Computed values

Within PET-OMat-S (machine-learned potential), a selenium-for-phosphorus substitution (Se_{P}) (site 2 of 3) in Ga2BP3 (space group Cc) (1 in 18) is found to have an energy of substitution of 0.53 eV.
Within optB88-vdW, a mercury-for-titanium substitution (Hg_{Ti}) (site 2 of 2) in Ti4C3 (space group R-3m) (1 in 16) (remark: doubtful: it includes the strain energy of another functional's geometry) is found to have an energy of substitution of 3.19 eV.
An iron-for-cobalt substitution (Fe_{Co}) in CoLi2Cl4 (space group Cmmm) (1 in 4) was studied in DFT (PBEsol) (remark: doubtful: the cells may be in different spin or electronic states, so their differences needn't come from the stated change), where its energy of substitution equals -0.63 eV.
Within DFT-LDA, a titanium-for-molybdenum substitution (Ti_{Mo}) (site 1 of 2) in δ-MoN (space group P63mc) (1 in 16) is found to have an energy of substitution of -2.42 eV.
Within DFT (PBEsol), a manganese-for-molybdenum substitution (Mn_{Mo}) in cubic Laves phase Mo2Zr (1 in 16) is found to have an energy of substitution of 0.09 eV.
A gallium-for-germanium substitution (Ga_{Ge}) (7-fold site) in TaBGe2 (space group P3m1) (1 in 18) was studied in DFT (r2SCAN), where its energy of substitution equals 0.16 eV.
A tellurium-for-antimony substitution (Te_{Sb}) in ordered GaAs0.5Sb0.5 (space group P3m1) (1 in 9) was studied in DFT (r2SCAN) (remark: doubtful), where its energy of substitution equals 0.11 eV.
An arsenic-for-phosphorus substitution (As_{P}) in MoP (space group P3m1) (1 in 18) was studied in DFT-LDA (remark: doubtful: it includes the strain energy of another functional's geometry), where its energy of substitution equals 1.06 eV.
Within DFT (PBE), a carbon-for-nitrogen substitution (C_{N}) (next to 4 Nb and 2 Ta) in ordered Ta0.5Nb0.5N (space group Imm2) (1 in 16) is found to have an energy of substitution of 1.50 eV.
Pb substituting for Tl in Li3TlTe3 (space group Pm-3m) (1 in 8) was studied in optB88-vdW (remark: doubtful: it includes the strain energy of another functional's geometry), where its energy of substitution equals -0.28 eV.
Within DFT (r2SCAN), an aluminum-for-gallium substitution (Al_{Ga}) in wurtzite GaN (space group P63mc) (1 in 24) is found to have an energy of substitution of -1.93 eV.
A magnesium-for-aluminum substitution (Mg_{Al}) (site 5 of 5) in Al5InN6 (space group Cm) (1 in 15) was studied in DFT (r2SCAN), where its energy of substitution equals 3.13 eV.
Ag substituting for Cd (site 2 of 2) in Cd2SeSO8 (space group Pm) (1 in 4) was studied in DFT (PBE), where its energy of substitution equals 2.89 eV.
A phosphorus-for-selenium substitution (P_{Se}) (site 1 of 2) in ordered GeS0.5Se1.5 (space group C2) (under +2% of biaxial strain in the (100) plane ({001} on the underlying tetragonal axes), 1 in 18) was studied in PET-OMat-S (machine-learned potential), where its energy of substitution equals 1.42 eV.
Within DFT-LDA, a technetium-for-rhenium substitution (Tc_{Re}) in ReNCl4 (space group I4) (1 in 4) (remark: doubtful: it includes the strain energy of another functional's geometry) is found to have an energy of substitution of 0.52 eV.
Within DFT (r2SCAN), a silicon-for-arsenic substitution (Si_{As}) (site 1 of 2) in Sn4As3 (space group R-3m) (1 in 12) is found to have an energy of substitution of 0.93 eV.
An arsenic-for-sulfur substitution (As_{S}) in sulvanite TaCu3S4 (1 in 16) was studied in revTPSS (remark: doubtful: it includes the strain energy of another functional's geometry), where its energy of substitution equals 1.96 eV.
An antimony-for-selenium substitution (Sb_{Se}) (site 1 of 6) in NbTaPdSe6 (space group Cm) (1 in 30) was studied in r2SCAN+rVV10 (remark: doubtful: it includes the strain energy of another functional's geometry), where its energy of substitution equals 1.67 eV.
Within DFT (PBE), a cadmium-for-gallium substitution (Cd_{Ga}) in ordered Ga0.25Sc0.75N (space group Pmm2) (1 in 4) is found to have an energy of substitution of 1.96 eV.
Within WC, a phosphorus-for-silicon substitution (P_{Si}) in SiC (space group R-3m) (1 in 14) (remark: doubtful: it includes the strain energy of another functional's geometry) is found to have an energy of substitution of 0.75 eV.
Within DFT (PBEsol), Te substituting for S in Ni2SeS (space group P3m1) (1 in 9) is found to have an energy of substitution of 0.61 eV.
Within MACE-MPA-0 (machine-learned potential), In substituting for Sn (next to 6 S) in Sn4S7Te (space group R3m) (1 in 8) is found to have an energy of substitution of -0.13 eV.
Within DFT-LDA, an indium-for-zinc substitution (In_{Zn}) in SnZnPd4Li2 (space group R-3m) (1 in 4) (remark: doubtful: it includes the strain energy of another functional's geometry) is found to have an energy of substitution of -0.18 eV.
Within DFT (PBEsol), a cadmium-for-indium substitution (Cd_{In}) in Zr2InScN4 (space group R3m) (1 in 4) is found to have an energy of substitution of 0.10 eV.